- gas-phase silylation Ir(acac)(CO)2 + Si2Cl6 → Ir(SiCl3)(CO)2 + SiCl3OC(CH3)(CHC(CH3)(O)), acac: acetylacetonate: ωB97X-D3(BJ) R_Ir–O (reacting bond in reactant 1) 2.04 Å, Ir–O Mayer bond order in the first reactant (reacting bond) 0.94, Hirshfeld charge q_Ir in reactant 1 0.09 e, Si-Si bond length (reacting bond, second reactant) 2.31 Å, Si-Si Mayer bond order (reacting bond, second reactant) 0.90, reaction-site Si charge in the second reactant from Hirshfeld population analysis 0.24 e
- intermediate of the gas-phase ligand exchange Ir(acac)(cod) + BCl3 → Ir(cod)Cl + BCl2OC(CH3)(CHC(CH3)(O)), singlet, with both the old and the new bonds; acac: acetylacetonate, cod: 1,5-cyclooctadiene: ωB97X-D3(BJ) distance between the Ir and O atoms whose bond is broken in the reaction 2.11 Å, Ir-O MBO (bond broken on reaction) 0.35, distance between the B and Cl atoms whose bond is broken in the reaction 1.91 Å, B-Cl MBO (bond broken on reaction) 0.92, separation of the iridium and chlorine atoms between which the reaction forms a bond 2.56 Å, Ir-Cl MBO (bond formed on reaction) 0.36
- gas-phase ligand exchange Ir(hfac)(CO)2 + Si2H6 → IrH(CO)2 + CF3C(O)CHC(CF3)OSiH2SiH3, hfac: hexafluoroacetylacetonate: ωB97X-D3(BJ) R_Ir–O (reacting bond in reactant 1) 2.05 Å, Ir–O Mayer bond order in the first reactant (reacting bond) 0.88, Hirshfeld charge q_Ir in reactant 1 0.10 e, r(Si-H) for the reacting bond of reactant 2 1.49 Å, Mayer bond order of the reacting Si-H bond in the second reactant 0.95, reaction-site Si charge in the second reactant from Hirshfeld population analysis 0.2 e
- transition state of the gas-phase protolysis Ir(acac)(cod) + H2O2 → Ir(OOH)(cod) + Hacac, singlet path; Hacac: acetylacetone (enol), acac: acetylacetonate, cod: 1,5-cyclooctadiene: ωB97X-D3(BJ) breaking iridium–oxygen bond distance 2.08 Å, Mayer bond order of the breaking Ir–O bond 0.50, breaking hydrogen–oxygen bond distance 1.01 Å, Mayer bond order of the breaking H–O bond 0.84, length of the developing iridium–oxygen bond 2.24 Å, Mayer bond order between the bond-forming Ir and O atoms 0.29
- gas-phase protolysis Ir(CH2CHCHCH2)Cp + CH3OH → Ir(CH2CHCHCH2)(CH3O) + CpH: ωB97X-D3(BJ) length of the newly formed Ir–O bond in the first product 1.87 Å, Mayer bond order between the newly bonded Ir and O atoms in the first product 0.93, net atomic charge of Ir in the first product by Hirshfeld partitioning 0.21 e, r(H–C) for the bond formed in the second product 1.11 Å, MBO of the newly formed H–C bond in product 2 0.92
- gas-phase ligand exchange Ir(acac)(cod) + AlCl3 → Ir(cod)Cl + Al(acac)Cl2, acac: acetylacetonate, cod: 1,5-cyclooctadiene: ωB97X-D3(BJ) R_Ir–O (reacting bond in reactant 1) 2.06 Å, Ir–O Mayer bond order in the first reactant (reacting bond) 0.87, Hirshfeld charge q_Ir in reactant 1 0.20 e, r(Al-Cl) for the reacting bond of reactant 2 2.07 Å, Mayer bond order of the reacting Al-Cl bond in the second reactant 1.27, Hirshfeld charge on Al in the second reactant 0.54 e
- transition state of the gas-phase ligand exchange Ir(acac)(CO)2 + TiCl4 → IrCl(CO)2 + Ti(acac)Cl3, singlet path, step 2 of 2; acac: acetylacetonate: ωB97X-D3(BJ) distance between the Ir and O atoms whose bond is broken in the reaction 2.28 Å, Ir-O MBO (bond broken on reaction) 0.11, distance between the Ti and Cl atoms whose bond is broken in the reaction 2.46 Å, Ti-Cl MBO (bond broken on reaction) 0.66, separation of the iridium and chlorine atoms between which the reaction forms a bond 2.39 Å, Ir-Cl MBO (bond formed on reaction) 0.47
- transition state of the gas-phase ligand exchange Ir(acac)(CO)2 + AlH(CH3)2 → IrH(CO)2 + Al(acac)(CH3)2, singlet path, step 1 of 2; acac: acetylacetonate: ωB97X-D3(BJ) distance between the Ir and O atoms whose bond is broken in the reaction 2.15 Å, Ir-O MBO (bond broken on reaction) 0.59, distance between the Al and H atoms whose bond is broken in the reaction 1.71 Å, Al-H MBO (bond broken on reaction) 0.72, separation of the iridium and hydrogen atoms between which the reaction forms a bond 1.89 Å, Ir-H MBO (bond formed on reaction) 0.20
- intermediate of the gas-phase silylation Ir(hfac)(CO)2 + Si2H6 → Ir(SiH3)(CO)2 + SiH3OC(CF3)(CHC(CF3)(O)), singlet, whose only reacting bonds are the old Ir-O and the new Ir-Si; hfac: hexafluoroacetylacetonate: ωB97X-D3(BJ) distance between the Ir and O atoms whose bond is broken in the reaction 2.09 Å, Ir-O MBO (bond broken on reaction) 0.66, length of the Si-Si bond cleaved in the reaction 3.14 Å, Mayer bond order of the silicon–silicon bond that breaks during the reaction 0.13, separation of the iridium and silicon atoms between which the reaction forms a bond 2.36 Å, Ir-Si MBO (bond formed on reaction) 0.90